Calculated properties

Crystal & Symmetry & System & Method & Remark & Result \\
\hline
ZnTe & - & Ge_{Te}, μ_i = μ_i(pure element) for every species & HSE06 & not checked against measurements & defect formation energy with E_F halfway between the VBM and CBM 2.86 eV; favored charge state for the Fermi level at the gap center -1 e; formation energy (charge +1, Fermi level at VBM) 3.10 eV; formation energy (charge 0, Fermi level at VBM) 3.42 eV; formation energy (charge -1, Fermi level at VBM) 4.03 eV; formation energy (charge -2, Fermi level at VBM) 5.24 eV \\
gas-phase dissociative electron attachment e⁻ + ZrCpCl3 → ZrCl3⁻ + Cp & - & - & PBE0-D3(BJ)//ωB97X-D3(BJ) & not checked against measurements; a ground state's spin is unsure & thermodynamic threshold (T = 0 K) 2.89 eV \\
W & Im-3m & hop of a single Cu impurity into an adjacent W vacancy, d = 2.74 Å, Δ(x, y, z) = (0.5, 0.5, 0.5) in fractional coordinates & PBEsol & not checked against measurements & migration barrier 0.49 eV \\
the gas-phase reaction HfCl3(dmp) → HfCl3 + dmp & - & dmp: 3-dimethylaminopropyl & CCSD(T)//PBE0-D3(BJ) & not checked against measurements & bond dissociation enthalpy, ΔH_298 403.2 kJ mol⁻¹ \\